When perovskite SrZrO$_3$ doped with Bi and K on the Sr site (1 and 1 per 8 formula units, respectively) (lowest-energy config. found, stress = 0, SG P1, pseudocubic a ≤ b ≤ c) is calculated with PBEsol on r²SCAN+rVV10 geometries (remark: not checked against measurements; functionals give different space groups), the mean Born effective charge of O along a is -2.84 e, the mean Born effective charge of O along b is -2.81 e and the mean Born effective charge of O along c is -2.84 e.